Calculated properties

## Cu<sub>4</sub>Ni, film with its surfaces parallel to the (110) planes, approximately 8 Å thick, {210} in cubic notation, with ruthenium replacing the outermost copper
PBEsol results
avg. NN distance r<sub>NN</sub>: 2.448 Å
thickness excluding van der Waals radii: 7.037 Å
distance from a substituent to the closest unsubstituted atom of the slab: 2.420 Å

## Sc8C2O (C2/m), (110) surface, 11.2 Å film
PBEsol results
electronic DOS in a window of about ±0.2 eV centered on the Fermi energy: 1.208 states/eV per atom